Computed values

tetragonal Fe2Ba2OSe2H2 (space group I4/mmm) by GGA-PBEsol → bulk modulus 59 GPa
orthorhombic iron palladium selenide FePd2Se2 (space group Ibam) by EV93 → net magnetic moment 0.1 μB per atom